Computed values

MACE-MPA-0 (machine-learned potential) predicts that TiWN in P31m has an average volume per atom of 12.2 Å³ per atom. GGA-PBEsol gives Be4IrGa in F-43m (remark: doubtful: the gap is so narrow that the bands may be inverted) an average electron effective mass of 0.13 m₀. r²SCAN predicts that WCrSi2C4 in P3m1 has an E_form of 0.12 eV/atom. HSE predicts that NiCoO2 in R-3m (+3.6% biaxial strain in the (0001) plane) has a calculated E_g of 0.00 eV.